First-principles data

An O atom (bonded to 2 In and 2 Ga; 3.04 Å from the defect) at an O vacancy holding one H (charge +1; as H on metal; the missing O was bonded to 2 In and 1 Ga; nearest metals In at 2.0 Å, In at 2.1 Å, Ga at 2.8 Å, In at 3.1 Å and Ga at 3.2 Å) in amorphous In-Ga oxide (In:Ga = 2:1) was studied in HSE06 on r2SCAN geometries (remark: such values missed their lab check; a learned potential made the glass; includes a lasting rearrangement of the glass), where its nuclear quadrupole coupling constant C_Q of ¹⁷O equals 4.71 MHz.
Within harmonic transition-state theory on optB88-vdW//rev-vdW-DF2, the elementary step Al(CH3CH(CH2)CH3)2Cl* → Al(CH3CH(CH2)CH3)2* + Cl* over the Al–Ir-terminated (110) surface of IrAl (remark: the same calculation in rev-vdW-DF2 missed its lab check on barriers; the saddle has no imaginary mode on a rigid slab; the saddle is mainly another motion than the bond's breaking) is found to have a log10 kb (s⁻¹ per site, unit coverages) at 300 °C of 11.2 and a log10 of the reaction probability per incident gas molecule at 300 °C of 0.0.
gaseous Mo(PMe3) (name: (trimethylphosphine)molybdenum) was studied in ωB97X-D3(BJ) (remark: a ground state's spin is unsure), where its Mo partial atomic charge (Hirshfeld) equals -0.19 e, its Hirshfeld charge on the trimethylphosphine ligand equals 0.20 e, its Hirshfeld atomic spin population of molybdenum equals 5.70 and its Hirshfeld spin on the P(CH3)3 fragment equals 0.30.
Within RPBE//rev-vdW-DF2, the dissociation of adsorbed SiH2 into adsorbed SiH and H on Ru(0001) (remark: not checked against measurements) is found to have a reaction energy with each species adsorbed separately of -0.09 eV.